{"compound": "ordered Sn₀.₅Ge₀.₂₅Si₀.₂₅", "space_group": "P4̄m2, No. 115", "method": "PBEsol", "minimum optical phonon frequency ω_min at the Γ point (imaginary modes negative) [1/cm]": 58.93}
{"compound": "Ba1 F6 Ga1 Na1", "space_group": "P312, No. 149", "method": "PBE", "minimum optical phonon frequency ω_min at the Γ point (imaginary modes negative) [1/cm]": 55.03}
{"compound": "SnSi3C4", "space_group": "P-43m", "system": "-3.6% uniaxial strain along [111]", "method": "PBEsol", "minimum optical phonon frequency ω_min at the Γ point (imaginary modes negative) [1/cm]": 217.0, "orientationally averaged electronic relative permittivity ε_r,∞": 8.051, "directionally averaged long-wavelength refractive index": 2.837}
{"compound": "Zn3S2Se", "space_group": "I-4m2", "system": "-1% biaxial strain in the (001) plane", "method": "PBEsol", "minimum optical phonon frequency ω_min at the Γ point (imaginary modes negative) [1/cm]": 69.87}
{"compound": "ScFe2BiO6", "space_group": "R3", "method": "SevenNet-0 (machine-learned potential)", "minimum optical phonon frequency ω_min at the Γ point (imaginary modes negative) [1/cm]": 112.7}
{"compound": "S4 Ti1 Tl2 Zn1", "space_group": "C2/m, No. 12", "method": "PET-MAD-S 1.6 (machine-learned potential)", "minimum optical phonon frequency ω_min at the Γ point (imaginary modes negative) [1/cm]": -40.92}
{"compound": "trimagnesium dibismuthide", "space_group": "P3̄m1, No. 164", "system": "fixed Mg₃Sb₂ cell", "method": "vdW-DF-C09", "minimum optical phonon frequency ω_min at the Γ point (imaginary modes negative) [1/cm]": 62.11}
{"compound": "tin ditelluride", "system": "free-standing 2D crystal", "method": "SevenNet-0 (machine-learned potential)", "minimum optical phonon frequency ω_min at the Γ point (imaginary modes negative) [1/cm]": 56.70}
{"compound": "ordered Sn₀.₅Ge₀.₅", "space_group": "I4̄m2, No. 119", "method": "GFN1-xTB (tight binding)", "minimum optical phonon frequency ω_min at the Γ point (imaginary modes negative) [1/cm]": 20.54}
{"compound": "Si2GeP4", "space_group": "P21/m", "method": "PET-MAD-S 1.6 (machine-learned potential)", "minimum optical phonon frequency ω_min at the Γ point (imaginary modes negative) [1/cm]": -107.0}
{"compound": "As2 Ga1 O8 Sc1", "space_group": "P4̄, No. 81", "method": "revPBE", "minimum optical phonon frequency ω_min at the Γ point (imaginary modes negative) [1/cm]": 29.47}
{"compound": "Ba2 Na1 O6 Ru1", "space_group": "Fm3̄m, No. 225", "method": "SevenNet-0 (machine-learned potential)", "minimum optical phonon frequency ω_min at the Γ point (imaginary modes negative) [1/cm]": -34.41}
{"compound": "Hf1 O8 Si1 Zr2", "space_group": "I4̄m2, No. 119", "method": "MACE-MPA-0 (machine-learned potential)", "minimum optical phonon frequency ω_min at the Γ point (imaginary modes negative) [1/cm]": 11.04}
{"compound": "Cs3BrI2", "space_group": "P4/mmm", "method": "LDA", "minimum optical phonon frequency ω_min at the Γ point (imaginary modes negative) [1/cm]": 32.26}
{"compound": "CdIn2S4", "space_group": "Fd-3m", "method": "PBEsol", "minimum optical phonon frequency ω_min at the Γ point (imaginary modes negative) [1/cm]": 46.40, "optical birefringence (extraordinary minus ordinary)": 0.000}
{"compound": "2H-lead diiodide", "method": "PBE+D3(BJ)", "minimum optical phonon frequency ω_min at the Γ point (imaginary modes negative) [1/cm]": 61.25, "orientationally averaged electronic relative permittivity ε_r,∞": 6.270, "directionally averaged long-wavelength refractive index": 2.504, "experiment": "electronic permittivity 6.1 (2H, in the basal plane), refractive index 2.7"}
{"compound": "Al1 As2 Hf1 Tl1", "space_group": "P4̄m2, No. 115", "method": "PET-OMat-S (machine-learned potential)", "minimum optical phonon frequency ω_min at the Γ point (imaginary modes negative) [1/cm]": 36.94}
{"compound": "Ge2 Hf1 O6 Ti1", "space_group": "P4/mmm, No. 123", "method": "MACE-MPA-0 (machine-learned potential)", "minimum optical phonon frequency ω_min at the Γ point (imaginary modes negative) [1/cm]": -251.5}
{"compound": "rock-salt BaS", "space_group": "Fm-3m", "system": "+1% uniaxial strain along [001]", "method": "PBE", "minimum optical phonon frequency ω_min at the Γ point (imaginary modes negative) [1/cm]": 124.2, "orientationally averaged electronic relative permittivity ε_r,∞": 4.791, "experiment": "unstrained BaS (rock-salt, Fm-3m): electronic permittivity 4.64"}
{"compound": "W2MoN3", "space_group": "P-6m2", "system": "+1% biaxial strain in the (0001) plane", "method": "PBEsol", "minimum optical phonon frequency ω_min at the Γ point (imaginary modes negative) [1/cm]": 81.93}
{"compound": "perovskite KNiF3", "space_group": "Pm-3m", "system": "+1.6% biaxial strain in the (001) plane", "method": "PBEsol", "remark": "doubtful", "minimum optical phonon frequency ω_min at the Γ point (imaginary modes negative) [1/cm]": 132.8}
{"compound": "AgCo", "space_group": "P-6m2", "method": "PET-OMat-S (machine-learned potential)", "minimum optical phonon frequency ω_min at the Γ point (imaginary modes negative) [1/cm]": 84.42}
{"compound": "C2 Si1 Ti1", "space_group": "P3m1, No. 156", "system": "+1.5% (0001) biaxial strain, out-of-plane dimension fixed", "method": "PBEsol", "minimum optical phonon frequency ω_min at the Γ point (imaginary modes negative) [1/cm]": 203.9}
{"compound": "Ba1 Ge1 O6 Sr1 Zr1", "space_group": "F4̄3m, No. 216", "method": "rigid-ion Morse (force field)", "minimum optical phonon frequency ω_min at the Γ point (imaginary modes negative) [1/cm]": 120.3}
{"compound": "ScF3", "space_group": "Pm-3m", "method": "vdW-DF2", "minimum optical phonon frequency ω_min at the Γ point (imaginary modes negative) [1/cm]": 143.3}
{"compound": "Nb1 Si2 Zr1", "space_group": "Pm, No. 6", "method": "MACE-MPA-0 (machine-learned potential)", "minimum optical phonon frequency ω_min at the Γ point (imaginary modes negative) [1/cm]": 83.61}
{"compound": "CdAgCu", "space_group": "Imma", "method": "PET-MAD-S 1.6 (machine-learned potential)", "minimum optical phonon frequency ω_min at the Γ point (imaginary modes negative) [1/cm]": -39.37}
{"compound": "Br1 Mg2 P1", "space_group": "R3m, No. 160", "method": "PBE+D3(BJ)", "minimum optical phonon frequency ω_min at the Γ point (imaginary modes negative) [1/cm]": 55.75}
{"compound": "H8 Mg1 Y2", "system": "free-standing 2D crystal", "method": "LDA", "minimum optical phonon frequency ω_min at the Γ point (imaginary modes negative) [1/cm]": -347.7}
{"compound": "PtAl2", "space_group": "P4/mmm", "method": "PBEsol", "minimum optical phonon frequency ω_min at the Γ point (imaginary modes negative) [1/cm]": 137.5}
{"compound": "zirconium(IV) telluride", "system": "free-standing 2D crystal, +1.5% in-plane biaxial strain", "method": "PET-OMAD-S (machine-learned potential)", "minimum optical phonon frequency ω_min at the Γ point (imaginary modes negative) [1/cm]": 98.20}
{"compound": "Be3InPAs2", "space_group": "P-6m2", "method": "PET-OMat-S (machine-learned potential)", "minimum optical phonon frequency ω_min at the Γ point (imaginary modes negative) [1/cm]": -175.3}